Computed values

Si(100)-(2×1) with one OH and one H on each dimer, all OH on the same side of the dimer row, etch step (*Si)2(*SiH)Si(OH) + HF(g) → (*Si)2SiF(OH) + *SiH2 (HF breaking the Si-Si dimer bond), 1.18 nm² surface cell by HSE06-D3(BJ)//r2SCAN+rVV10 (remark: r2SCAN+rVV10 missed its lab check on barriers; a higher saddle may lie on the way; a lower path may exist) => activation barrier (from the adsorbed state) 2.06 eV, transition-state energy (relative to the separated reactants) 1.37 eV, reverse barrier 2.68 eV
methylated amorphous SiO2 with 2.8 Si-CH3/nm² and 1.4 OH/nm² (model of SiOCH), reaction O-H* + SiH3(NSi2H6) → O-SiH3* + disilazane, 1.45 nm² supercell by optB88-vdW//r2SCAN+rVV10 (remark: r2SCAN+rVV10 missed its lab check on barriers; one patch of a glass that a learned potential made; the slab may have a lower form) => activation barrier (from the adsorbed state) 0.99 eV, transition-state energy (relative to the separated reactants) 0.21 eV
H-covered Si(001)-2×1, with one Ge atom just under the site, reaction H* + H* → H2(g) (recombinative desorption) at the two atoms of one dimer (Si-H and Si-H), 2.36 nm² surface cell by ωB97M-V//r2SCAN+rVV10 (remark: r2SCAN+rVV10 missed its lab check on barriers) => activation barrier 2.92 eV, reverse barrier (from the adsorbed products) 0.64 eV
bare GaAs(001)-β2(2×4), reaction SiH4(g) → SiH3* + H* (dissociative adsorption; SiH3 goes to the As atom and H to the Ga atom) at a threefold atom at the trench's edge and the dimer atom that it bears (bare Ga and bare As), 2.55 nm² surface cell by rev-vdW-DF2//r2SCAN+rVV10 (remark: r2SCAN+rVV10 missed its lab check on barriers) => activation barrier (from the adsorbed state) 1.12 eV, transition-state energy (relative to the separated reactants) 0.83 eV, reverse barrier 1.31 eV, overall barrier (largest rise from any state to a later one) 1.12 eV
a-Si3N4 surface bearing 4.3 NH2 groups and 4.3 NH groups per nm², reaction C4H11N* → C4H8 + H2N* + H* at a full inhibitor layer of butylamine (bound by BuNH2 → C4H11N*; 1.7 per nm²), 1.16 nm² supercell by ωB97M-V//r2SCAN+rVV10 (remark: r2SCAN+rVV10 missed its lab check on layers' densities and losses; its edge-sharing tetrahedra may be unusually reactive; one patch of a glass that a learned potential made; other bonds change too; the initial surface has a lower form; the slab has a lower form) => activation barrier 1.32 eV, reaction energy (to the adsorbed products) -0.67 eV, reaction energy (to the separated products) -0.14 eV
Ge(100)-p(2×2) (bare surface, buckled dimers), reaction SiH3Me → SiH2Me* + H* (SiH3Me = methylsilane), 1.28 nm² supercell by rev-vdW-DF2//r2SCAN+rVV10 (remark: r2SCAN+rVV10 missed its lab check on barriers; a lower path may exist) => activation barrier (from the adsorbed state) 0.71 eV, transition-state energy (relative to the separated reactants) 0.30 eV
amorphous HfO2 with a surface OH concentration of 6.7 per nm², reaction O-H* + ZrCl4 → O-ZrCl3* + HCl (first ligand exchange), 1.19 nm² surface cell by ωB97M-V//r2SCAN+rVV10 (remark: r2SCAN+rVV10 missed its lab check on barriers; one patch of a glass that a learned potential made; the saddle may be that of another motion) => activation barrier (from the adsorbed state) 1.40 eV, transition-state energy (relative to the separated reactants) -1.53 eV, reverse barrier (from the adsorbed products) -0.03 eV, overall barrier (largest rise from any state to a later one, desorption included) 1.43 eV
(0001) surface of GaN, hydrogen-terminated away from the reaction site, reaction OH* + H* → O* + H2(g) (elimination from an adsorbed fragment; the group's H leaves with the other site's H) at two neighbouring top atoms (Ga-OH and Ga-H), 0.75 ML H coverage, 1.05 nm² surface cell by RPBE//r2SCAN+rVV10 (remark: not checked against measurements; the surface rearranged as it relaxed) => activation barrier 1.45 eV, reverse barrier (from the adsorbed products) 0.42 eV
bare α-Al2O3(0001), reaction HfCl4 → HfCl3* + Cl* (dissociative adsorption), 1.37 nm² cell by RPBE//r2SCAN+rVV10 (remark: r2SCAN+rVV10 missed its lab check on barriers) => activation barrier (from the adsorbed state) 0.03 eV, transition-state energy (relative to the separated reactants) -2.28 eV, reverse barrier 0.13 eV
amorphous Si2N2O with 1.7 NH2, 3.4 OH and 3.4 NH per nm², etch step (*NH)(*O)SiF2 + HF(g) + HF(g) → (*O)SiF3···*NH2 + HF(g) (HF adding across the Si-N back bond, with a second HF as the proton's relay; once the site has reacted with 1 HF), at the Si that starts bonded to F at 1.58, F at 1.60, O at 1.62 and N at 1.68 Å, 1.18 nm² cell by HSE06-D3(BJ)//r2SCAN+rVV10 (remark: r2SCAN+rVV10 missed its lab check on barriers; a higher saddle may lie on the way; its edge-sharing tetrahedra may be unusually reactive; one patch of a glass that a learned potential made; one site of one small amorphous model; the surface is metastable, as it has a lower form) => activation barrier (from the adsorbed state) 0.93 eV, transition-state energy (relative to the separated reactants) -0.25 eV, reverse barrier (from the adsorbed products) 0.61 eV, overall barrier (largest rise from any state to a later one, desorption included) 0.93 eV
hydroxylated monoclinic ZrO2(-111) facet bearing 4.5 bridging OH groups per square nanometer, reaction HfCp2Cl2 → Hf(C5H5)2Cl* + Cl* (HfCp2Cl2 = dichlorobis(cyclopentadienyl)hafnium), 1.33 nm² supercell by r2SCAN+rVV10 (remark: this method missed its lab check on barriers; includes a rearrangement of the surface) => activation barrier (from the adsorbed state) 0.10 eV